DFT results

MoFe$_2$Al in Fm$\bar{3}$m by GGA-PBE => D(E) averaged from about 0.2 eV below to about 0.2 eV above E$_F$ 0.876 states/eV per atom, mean carrier speed at the Fermi energy 1.887 10⁵ m/s, electron spin polarization in an energy window around E$_F$ 83.95 %, highest spin magnetic moment among all atomic sites 0.463 μ_B
In$_3$GaSb$_4$ in Cm by GGA-PBE => atomic volume 34.9 Å3/atom
monoclinic Ba1 O12 P4 Sr1 in P2/m, strained +2.25% in shear between [100] and [010] by GGA-PBEsol => mean nearest-neighbour distance 1.807 Å, smallest first-neighbour distance of strontium 2.521 Å, longest Sr bond length in the first coordination shell 2.556 Å
BaSrF$_2$Cl$_2$ in Imma, +0.75% uniaxial deformation along [001] by PET-MAD-S 1.6 (machine-learned potential) => atomic volume 21.8 Å3/atom